Computed values

DFT (r2SCAN) predicts that La2PdPt4Ga3 in P-4m2 has an avg. Bader charge (La) of 1.67 e, an avg. Bader charge (Pd) of -0.36 e, an avg. Bader charge (Pt) of -1.08 e and an avg. Bader charge (Ga) of 0.45 e.

r2SCAN+rVV10 predicts that trigonal KInSnCl6 in #149 has an avg. Bader charge (K) of 0.88 e, an avg. Bader charge (In) of 1.76 e, an avg. Bader charge (Sn) of 1.35 e and an avg. Bader charge (Cl) of -0.67 e.

r2SCAN+U gives Ra3TiTa2O9 in P-1 an avg. Bader charge (Ra) of 1.61 e, an avg. Bader charge (Ti) of 1.75 e, an avg. Bader charge (Ta) of 2.89 e and an avg. Bader charge (O) of -1.38 e.

DFT (r2SCAN) gives cubic Ga2SiF6 in #225 an avg. Bader charge (Ga) of 0.93 e, an avg. Bader charge (Si) of 3.41 e and an avg. Bader charge (F) of -0.88 e.

DFT (r2SCAN) predicts that tetragonal FeAl3 in #136 has an avg. Bader charge (Fe) of -4.73 e and an avg. Bader charge (Al) of 1.58 e.

DFT (r2SCAN) gives cubic Ni3CuC in #221 an avg. Bader charge (Ni) of 0.32 e, an avg. Bader charge (Cu) of 0.09 e and an avg. Bader charge (C) of -1.04 e.

DFT (r2SCAN) predicts that orthorhombic ScRh3Ga2 in #65 has an avg. Bader charge (Sc) of 1.57 e, an avg. Bader charge (Rh) of -0.85 e and an avg. Bader charge (Ga) of 0.49 e.

DFT (r2SCAN) predicts that YAmN2 in R-3m has an avg. Bader charge (Y) of 1.94 e, an avg. Bader charge (Am) of 1.65 e and an avg. Bader charge (N) of -1.79 e.

r2SCAN+U predicts that Co2Fe3Nb(PO4)6 in R3 has an avg. Bader charge (Co) of 1.52 e, an avg. Bader charge (Fe) of 2.07 e, an avg. Bader charge (Nb) of 2.98 e, an avg. Bader charge (P) of 3.90 e and an avg. Bader charge (O) of -1.48 e.

r2SCAN+rVV10 gives Ba2Au3SnSb4 in P-4m2 an avg. Bader charge (Ba) of 1.34 e, an avg. Bader charge (Au) of -0.74 e, an avg. Bader charge (Sn) of 0.06 e and an avg. Bader charge (Sb) of -0.13 e.

DFT (r2SCAN) predicts that orthorhombic Zr2IrPt in #26 has an avg. Bader charge (Zr) of 1.74 e, an avg. Bader charge (Ir) of -1.79 e and an avg. Bader charge (Pt) of -1.70 e.

DFT (r2SCAN) gives theta-AlF3 an avg. Bader charge (Al) of 2.66 e and an avg. Bader charge (F) of -0.89 e.

DFT (r2SCAN) predicts that orthorhombic Fe2NiAl in #71 has an avg. Bader charge (Fe) of -0.19 e, an avg. Bader charge (Ni) of -1.23 e and an avg. Bader charge (Al) of 1.61 e.

DFT (r2SCAN) gives triclinic Ba4Y3F17 in #1 an avg. Bader charge (Ba) of 1.73 e, an avg. Bader charge (Y) of 2.42 e and an avg. Bader charge (F) of -0.83 e.

r2SCAN+rVV10 predicts that orthorhombic BaMg2Sb2 in #62 has an avg. Bader charge (Ba) of 1.36 e, an avg. Bader charge (Mg) of 1.54 e and an avg. Bader charge (Sb) of -2.22 e.

DFT (r2SCAN) predicts that tetragonal V4Al5 in #139 has an avg. Bader charge (V) of 0.22 e and an avg. Bader charge (Al) of -0.17 e.

r2SCAN+rVV10 predicts that monoclinic C15H13HgNOS2 in #9 has an avg. Bader charge (N) of -1.31 e, an avg. Bader charge (H) of 0.07 e, an avg. Bader charge (Hg) of 0.58 e, an avg. Bader charge (C) of 0.07 e, an avg. Bader charge (O) of -1.21 e and an avg. Bader charge (S) of 0.04 e.

DFT (r2SCAN) predicts that trigonal Ni2CoS3 in #156 has an avg. Bader charge (Ni) of 0.63 e, an avg. Bader charge (Co) of 0.87 e and an avg. Bader charge (S) of -0.71 e.

r2SCAN+rVV10 predicts that triclinic C11H6Cl2FN in #2 has an avg. Bader charge (C) of 0.17 e, an avg. Bader charge (H) of 0.09 e, an avg. Bader charge (N) of -1.33 e, an avg. Bader charge (Cl) of -0.23 e and an avg. Bader charge (F) of -0.69 e.

r2SCAN+rVV10 gives monoclinic Na2MnCrTe4 in #10 an avg. Bader charge (Na) of 0.84 e, an avg. Bader charge (Mn) of 0.99 e, an avg. Bader charge (Cr) of 1.07 e and an avg. Bader charge (Te) of -0.93 e.

DFT (r2SCAN) predicts that orthorhombic Mg5Au2In4 in #55 has an avg. Bader charge (Mg) of 1.54 e, an avg. Bader charge (Au) of -2.01 e and an avg. Bader charge (In) of -0.92 e.

DFT (r2SCAN) predicts that cubic SrCeF6 in #225 has an avg. Bader charge (Sr) of 1.76 e, an avg. Bader charge (Ce) of 2.67 e and an avg. Bader charge (F) of -0.74 e.

DFT (r2SCAN) predicts that monoclinic SrLaMgTaO6 in #7 has an avg. Bader charge (Sr) of 1.62 e, an avg. Bader charge (La) of 2.16 e, an avg. Bader charge (Mg) of 1.76 e, an avg. Bader charge (Ta) of 2.96 e and an avg. Bader charge (O) of -1.42 e.

DFT (r2SCAN) gives orthorhombic LuFeH5 in #63 an avg. Bader charge (Lu) of 1.98 e, an avg. Bader charge (Fe) of 0.43 e and an avg. Bader charge (H) of -0.48 e.